First-principles data

Compound	Space group	Case	Theory	Remark	Result
gas-phase WO<sub>2</sub>Cl<sub>2</sub>···Al(CH<sub>3</sub>)<sub>3</sub> adduct formed prior to ligand exchange to WO<sub>2</sub>(CH<sub>3</sub>)Cl and Al(CH<sub>3</sub>)<sub>2</sub>Cl	-	multiplicity = 1	ωB97X-D3(BJ)	-	entropy minus the summed entropies of the isolated reactants, all at 1 bar and 298 K -189.7 J/(mol K); O–Al bond length (additional bond between the reactants) 1.91 Å; Mayer bond order of the extra oxygen–aluminum bond connecting the two reactant fragments 0.53; Hirshfeld fragment charge (first reactant) 0.05 e
(O<sub>2</sub>)_i in low-density a-InGaZnO<sub>4</sub> (ρ = 5.53 g cm⁻³)	-	site beside a cavity, triplet O<sub>2</sub> when q = 0, no metal–O bond at either end, n-type limit with E<sub>F</sub> at the CBM, vs. O<sub>2</sub> gas	HSE06 (relaxed in HSE06)	a learned potential made the glass; not checked against measurements, and a related check on crystals missed; without dispersion; one site in one model	defect formation energy, q = 0 0.61 eV; defect formation energy, q = -1 0.08 eV
monoclinic HfO2	P21/c	interstitial Be, in the lowest form on its migration path	DFT (PBEsol)	a rival form or path lies close; not checked against measurements	relaxation volume in charge state +2 with the Fermi level at the valence band maximum -0.4 Å³; V<sub>rel</sub> (q = +2, E<sub>F</sub> = CBM) 2.6 Å³
reactant complex of the gas-phase reaction Al(CH3CH(CH3)O)(CH3)2 + Si(NH2)(OSiH3)3 → Al(CH3)2(NH2) + Si(OSiH3)3(OCH(CH3)2)	-	singlet; second reactant: a molecular model of an amino group on oxide; surface modeled: silicon oxynitride	PW6B95-D3(BJ)//ωB97X-D3(BJ)	not checked against measurements	enthalpy at 298 K with respect to the infinitely separated reactants -118.8 kJ/mol
the gas-phase reaction OsCp2 + H2O → OsCp(OH) + CpH	-	-	PBE0-D3(BJ)	not checked against measurements	enthalpy of reaction at 298 K 267.3 kJ/mol; ΔrS(298 K, 1 bar) 68 J/(mol K)
wurtzite Al0.75Sc0.25N with Zn on 8.33% of the cation sites and O on 8.33% of the anion sites	-	stress-free, one quasi-random Al32Sc12Zn4N44O4 cell, uniform polarization reversal through the layered hexagonal structure	DFT (PBEsol)	not checked against measurements	ferroelectric switching energy barrier 103.0 meV per formula unit; energy difference between the reversed and initial states at fixed dopant positions 21.6 meV per formula unit
an adlayer of atomic N on Si-terminated CoSi2(111)	-	1.12 nm² cell	rev-vdW-DF2	the surface itself rearranges; at best metastable in rev-vdW-DF2; lies above a mixture of thinner and denser layers in rev-vdW-DF2	eΦ at an adsorbate coverage of 5.4 per nm² 5.10 eV; average QTAIM (Bader) charge per adsorbate at 5.4 nm⁻² -1.95 e
initially bare TiN(100), after replacing 1.4 N per nm² by 3 Cl each	-	removal of one surface atom as TiCl(g), periodic surface cell, 0.71 nm² in area	r2SCAN+rVV10	not checked against measurements; an upper bound	lowest removal energy found among the sites, with any ligands supplied by the surface 7.45 eV
gas-phase reaction In(OtBu)3 → In(OtBu)2 + OtBu	-	-	ωB97M-V//PBE0-D3(BJ)	not checked against measurements	bond dissociation enthalpy at 298 K 310.9 kJ/mol; Gibbs free energy change of the reaction at 298 K and 1 bar 250 kJ/mol; Gibbs free energy change of the reaction at 500 K and 1 bar 205 kJ/mol; Gibbs free energy change of the reaction at 700 K and 1 bar 161 kJ/mol
bare Mo(110)	-	surface Mo atom (bonded to 10 Mo, and to N of the adsorbate; 0.2 Å above the adsorbate-free surface's top heavy atom; one of 3 alike) beside intact adsorbed ZrCp(NMe2)3, coverage 0.89 per nm²	r2SCAN+rVV10	-	length of the shortest molybdenum–molybdenum bond 2.65 Å; longest Mo-Mo bond distance 3.23 Å; r(Mo_surf–N_ads) 2.28 Å
silicon (Si)	-	point defect Ru<sub>i</sub>, charge 0, spin 1, about Td symmetry, nucleus: Ru with 10 Si at 2.43 to 2.74 Å, part of the defect and with the most spin	PBEsol on HSE06 geometries	not checked against measurements	quadrupolar coupling constant of ruthenium-101 0.00 MHz
fluorine substituting for oxygen in amorphous indium gallium zinc oxide (In:Ga:Zn = 1:4:1)	-	3-fold O site, pre-defect distances 1.87/2.10 Å to Ga and 2.18 Å to In	hybrid DFT (HSE06)	a learned potential made the glass; not checked against measurements; one site in one model	incorporation energy of ½F<sub>2</sub> into the O vacancy (initial charge 0, final charge +1, Fermi energy at the CBM, negative if exothermic) -5.05 eV; incorporation energy of ½F<sub>2</sub> into the O vacancy (initial charge +2, final charge +1, Fermi energy at the CBM, negative if exothermic) -4.50 eV
Mo on Hf's site in a stack of monoclinic HfO2(010) between Mo(110) electrodes with 5.6 more O per nm²	-	3.2 Å from the electrode's outer plane at interface 1, in the monoclinic HfO2, at a site bonded to 7 O, 9.4×10¹³ per cm²	hybrid DFT (HSE06)	one site in one model	ΔN<sub>Bader</sub> of the electrode due to the defect (positive for electrons gained) 0.00; Bader charge of the Mo atom 2.35 e
Ti at the Σ11 (113)[1-10] symmetric tilt grain boundary in fcc Rh	-	substituting for Rh, 2.78 solute atoms per nm²	LAK + Landauer transport	the same calculation in r2SCAN missed its lab check on pure metals' clean boundaries; may not be converged	RA_doped − RA_clean 0.114 fΩ m²; resistance–area product (RA) 0.300 fΩ m²; mean electron reflectivity 41.8 %; Landauer–Büttiker conductance per unit area 1.390 ×10¹⁵ S/m²
orthorhombic nickel monosilicide (NiSi)	Pnma, No. 62	carbon atoms inserted at random interstitial positions, defect-to-lattice-site ratio 6.2:100, DFT site search used to set the initial position	DFT (PBEsol)	the interstitials may not be on their most stable site; a cell changed shape, which a film might not allow; not fully relaxed	crystal density 5.94 g/cc; volumetric strain with respect to the ideal crystal with an equal number of sites (error bar of at least 0.5 percentage points) 4.3 %
interstitial H<sub>2</sub> molecule in amorphous In-Ga-Zn oxide (In:Ga:Zn = 2:1:2)	-	averaged over sites neighbouring voids	HISS + transition-state theory with r2SCAN prefactors	a learned potential made the glass; not checked against measurements	lg of the lowest-barrier H<sub>2</sub> hop rate in s⁻¹ at 100 °C and charge 0 2.1; lg of the lowest-barrier H<sub>2</sub> hop rate in s⁻¹ at 250 °C and charge 0 5.1; lg of the lowest-barrier H<sub>2</sub> hop rate in s⁻¹ at 400 °C and charge 0 6.8